Computed values

Ru (P63/mmc), Ta-O pair (Ta on Ru's site and interstitial O), 96-site supercell, 1.94 Å apart, sharing no host neighbours, O beside 3 Ru by r²SCAN -> shortest O-Ru distance 1.87 Å